compound & space group & functional & ⟨ε$_2$^inter⟩ (800–2500 nm) \\
\hline
Ni1 Te1 Y2 & #63 & r2SCAN & 16 \\
Hf1 Pd3 Sb4 Sr2 & #115 & r2SCAN & 11 \\
Au1 Cu4 Sb3 Sr2 & #115 & r2SCAN & 18 \\
Ag1 Hf4 In1 & #65 & r2SCAN & 34 \\
Al4 Ta5 & #193 & r2SCAN & 41 \\
Co1 Ni2 W1 & #119 & r2SCAN & 37 \\
La2PdAgSb4 & P-4m2 & r2SCAN+rVV10 & 25 \\
Al5 Ca4 Sn1 Sr1 & #187 & r2SCAN & 29 \\
Cu1 Ge2 La1 Mg1 & #119 & r2SCAN & 21 \\
Y4CuAg2Zn & R-3m & r2SCAN & 29 \\
Al5 Pt1 Zr1 & #123 & r2SCAN & 26 \\
Au1 Sb4 Y2 & #115 & r2SCAN+rVV10 & 23 \\
Ag2 Al1 S4 Zn1 & #82 & r2SCAN & 4.7 \\
Ir1 Mg1 Sn1 & #216 & r2SCAN & 22 \\
As2 Au1 Pd1 Sr2 & #187 & r2SCAN & 9.1 \\
Ga1 Si2 Y6 & #71 & r2SCAN & 27 \\